a-InGaZnO (In:Ga:Zn = 2:1:3), Zn atom (with a share of the trapped electrons; neighbours O at 1.91, 2.01 and 2.07 Å; nearest metal In at 2.54 Å; 3.07 Å from the defect) at interstitial H (charge -1; as a hydroxyl; nearest metals Zn at 2.3 Å, Zn at 2.4 Å, Zn at 2.5 Å, Zn at 2.6 Å and In at 2.8 Å) by LAK ΔSCF on r²SCAN geometries (remark: not checked against measurements; a learned potential made the glass; metals trap two of the electrons, and in HSE06 such forms are almost never as stable as charge +1; includes a lasting rearrangement of the glass; without the cell's charged background, about 0.2 eV higher per unit of positive charge) → Zn 2p core-level shift (CLS) from the mean Zn binding energy in the pristine film -0.12 eV
VN in P-6m2, Sn migration by the vacancy mechanism, on V's site, paired with a vacancy of V by r2SCAN meta-GGA (remark: a structure wasn't relaxed in its final electronic state) → Q_B(Sn, TS) from Bader charge analysis 1.92 e, transition-state tin magnetic moment 0.03 μB, transition-state relaxation volume 8.8 Å³, shortest Sn-N interatomic distance at the saddle point 2.15 angstrom, shortest Sn-V interatomic distance at the saddle point 2.69 angstrom
bixbyite In2O3 in Ia-3, complex formed by a substitutional magnesium impurity at the indium site and a substitutional nitrogen impurity at the oxygen site, charge +2, spin 1, on the In site with 6 O at a mean 2.19 Å, about C1 symmetry, nucleus: Mg with 5 O at 1.99 to 2.16 Å and 1 N at 2.33 Å, part of the defect, 2.33 Å from the atom with the most spin by HSE06 hybrid DFT (remark: the isotropic part lacks core polarization) → ²⁵Mg Fermi contact term a_iso 1.92 MHz, anisotropic ²⁵Mg hyperfine coupling constant b (A∥ = a + 2b) -0.16 MHz
V_O near the a-HfO2/a-SiO2 interface, 2.9 Å into the amorphous HfO2 from interface 2, total charge +1, reaction: H in the O vacancy → the vacancy + H on a nearby anion by r2SCAN meta-GGA (remark: one path at one site in one model; the products have a lower arrangement; not checked against measurements) → activation energy for the reverse reaction, E_a,r 0.06 eV, total-energy change from initial to final state 3.24 eV
Si, complex formed by a substitutional gold atom and interstitial sodium, charge -2, atom: Si with 3 Si at 2.32 to 2.40 Å, 1 Au at 2.44 Å and 1 Na at 2.76 Å, 2.4 Å from the defect by HSE06 ΔSCF on r²SCAN geometries (remark: such values missed their lab check; one k-point can split like atoms by about 0.3 eV; the frozen core may make Si's shifts 10 to 20% too large) → ΔE_B(Si 2p) relative to the perfect crystal -1.21 eV
β-Si3N4(0001) slab capped with 6.0 NH2/nm² and 6.0 NH/nm², etch step (*N)2(*NH)Si(SH) + HF(g) + H2O(g) → (*N)2SiF(SH) + *NH2 + H2O(g) (HF breaking the Si-N back bond (to *NH), with H2O as the proton's relay), 1.50 nm² surface cell by HSE06-D3(BJ)//r²SCAN+rVV10 with a ωB97M-V cluster correction (remark: r2SCAN+rVV10 missed its lab check on barriers; a higher saddle may lie on the way; a proton is already shared or passed in the adsorbed state; the path runs on past a lower adduct) → activation barrier relative to the adsorbed reactants 2.07 eV, overall activation energy (maximum energy rise from any state to any later state, desorption included) 2.55 eV
amorphous gallium zinc oxide with an atomic Ga:Zn ratio of 1:2, O atom (neighbours Zn at 1.85 Å (which has 3 O), Ga at 1.87 Å (4 O), Ga at 1.91 Å (4 O); 1.99 Å from the defect) at an O vacancy (charge +2; the missing O was bonded to 1 Ga and 2 Zn; nearest metals Zn at 1.8 Å, Ga at 1.9 Å, Zn at 2.2 Å, Ga at 3.1 Å and Zn at 3.4 Å) by HSE06 ΔSCF on r²SCAN geometries (remark: not checked against measurements; a learned potential made the glass; includes a lasting rearrangement of the glass; without the cell's charged background, about 0.2 eV higher per unit of positive charge) → O 1s core-level shift (CLS) from the mean O binding energy in the pristine film 0.63 eV
gaseous B(CH2CH3)3 by ωB97X-D3(BJ) → permanent electric dipole moment (μ) 0.02 D
ZnO, complex formed by a substitutional nitrogen impurity at the oxygen site and a zinc vacancy, charge -2, Cs symmetry, local vibrational mode: the 2nd highest of 3, mainly a stretch of Zn-N by r2SCAN meta-GGA (remark: its lab check passed, but had no case like this) → harmonic wavenumber 646 cm^-1, ν̃_harm (¹⁴N → ¹⁵N at the defect's N) 628 cm^-1
bare GaP(110), etch step CF3I(g) → CF2 (on 1 Ga) + F (on 1 Ga) + I (on 1 P) (CF3I breaking its C-I bond), 1.25 nm² cell by HSE06-D3(BJ)//r²SCAN+rVV10 (remark: not checked against measurements) → energy of adsorption before the reaction step (negative if bound) -0.75 eV, reaction energy ΔE_r from the isolated reactants to the product -0.45 eV
PtSi in Pnma, MnP-type structure, axes b < a < c, in shear on (010) along [100], other stresses relaxed by r2SCAN meta-GGA (remark: in r2SCAN the structure is unstable, or nearly so, even before it's strained) → stored elastic energy under 21% shear deformation 70.7 meV atom⁻¹, stored elastic energy under 24.5% shear deformation 89.0 meV atom⁻¹, stored elastic energy under 28% shear deformation 108.6 meV atom⁻¹, stored elastic energy under 29.8% shear deformation 118.0 meV atom⁻¹
wurtzite AlN in P63mc, Ca on Al's site next to Ca on Al's site, in its lowest form at each charge by HSE06 hybrid DFT (remark: not checked against measurements) → relaxation volume in charge state 0 24.0 Å³, rate of change of formation energy with (001) in-plane biaxial tensile strain at charge 0 -580 meV/%, rate of change of the formation energy with uniaxial-stress tensile strain along [100], q = 0, lowest value over orientations -214 meV/%, strain sensitivity of the defect formation energy under [100] uniaxial tensile stress, signed maximum over orientations (q = 0) -196 meV/%
4H-SiC (P63mc) with Se on 1.56% of the C sites (7.6×10²⁰ cm⁻³), periodic array of neutral dopants, site beside 4 Si (hexagonal), at the undoped r2SCAN lattice, site symmetry m, no spin-orbit coupling by TASK on r²SCAN geometries (remark: not checked against measurements; another form is close in energy, and other methods may prefer it) → doping-induced energy shift of the bottom level of the split CB edge manifold -1.082 eV, unfolded spectral weight of the lowest component of the split conduction band minimum 13 %, doping-induced shift of the second-lowest level of the split conduction band edge -0.063 eV, spectral weight of the second-lowest level of the split conduction band edge 16 %, doping-induced shift of the third-lowest CBM sublevel -0.012 eV, share of spectral weight in the third-lowest sublevel of the split CBM 63 %
HfO2:(Mg,Mo) in the polar Pca2₁ phase, on 6.25% and 6.25% of cation sites respectively, at zero stress, one Hf28Mg2Mo2O64 SQS realization, spatially uniform switching, roles of polar and spacer layers exchanged by DFT-LDA (remark: not checked against measurements; another path to the same state is lower) → energy barrier to polarisation reversal, ΔE_b 107.0 meV per formula unit
aqueous oxidation of the Si-Si bond of SiH2-SiH2 in the ring SiH2(SiH2)5 (a cluster model of amorphous silicon) by H2O2, multistep oxidation in 1 M etchant with 3 extra explicit solvent waters by ωB97M-V/C-PCM//B3LYP-D4 (remark: this method missed its lab check) → ΔG‡(25 °C, largest rise from reactants or any earlier minimum) 140.1 kJ mol⁻¹, log10 of the Eyring rate constant per bond (s⁻¹) at 25 °C and 1 M etchant -11.7
gas-phase formation of MoH2Cl3 and SiH3Cl from MoHCl4 and SiH4 via ligand exchange by ωB97M-V//ωB97X-D3(BJ) (ωB97X-V for some structures) (remark: not checked against measurements) → activation enthalpy at 298 K relative to the separated reactants on the doublet surface 37.5 kJ mol⁻¹